Calculated properties

| compound | space group | system | method | theoretical band gap Eg [eV] |
|---|---|---|---|---|
| InBi3SeSTe4 | - | two-dimensional structure | PBE+D3 | 0.70 |
| SnHfS4 | - | two-dimensional structure | GGA-PBEsol | 0.25 |
| LiKTe | P4/nmm | - | GW (G₀W₀@LDA) | 3.65 |
| HfCl4 (hafnium(IV) chloride) | P2/c | -3% axial strain along [001] at fixed cross-section | HSE06@PBE | 5.42 |